Computed values

* K5CuS3 in P-62m: PBE mean electron mass 0.29 electron masses
* Cd2SSe in R3m: r2SCAN mean electron mass 0.12 electron masses
* BaGa2ZrO6 in P4/mmm: rSCAN mean electron mass 0.68 electron masses
* In2Ge2O7 in Fd-3m: PBE mean electron mass 0.17 electron masses